Calculations on NaCuVF6 (Pc) (pair: Cu V) with PET-OMATPES, in a cluster expansion on structures that the potential relaxed and DFT didn't yield an order–disorder transition temperature from an MLIP-based cluster expansion of 1271 K, a temperature of complete disorder from a cluster expansion fitted to a machine-learned potential of 1316 K, a cluster-expansion antisite content at 1000 K based on a machine-learning force field of 4.4 % and a cluster-expansion ordering energy based on a machine-learned interatomic potential of 20 meV atom⁻¹.
With PET-OMATPES, in a cluster expansion on structures that the potential relaxed and DFT didn't, we obtain for LiFePd2 (Fm-3m) (pair: Fe Li) an order–disorder transition temperature from an MLIP-based cluster expansion of 330 K, a temperature of complete disorder from a cluster expansion fitted to a machine-learned potential of 336 K, a cluster-expansion antisite content at 1000 K based on a machine-learning force field of 50 % and a cluster-expansion ordering energy based on a machine-learned interatomic potential of 13 meV atom⁻¹.
Calculations on Cu₃Mn₄ThO₁₂ (Im-3) (pair: Cu Mn) with PET-OMATPES, in a cluster expansion on structures that the potential relaxed and DFT didn't yield an order–disorder transition temperature from an MLIP-based cluster expansion of 2730 K, a cluster-expansion antisite content at 1000 K based on a machine-learning force field of 1.6 % and a cluster-expansion ordering energy based on a machine-learned interatomic potential of 59 meV atom⁻¹.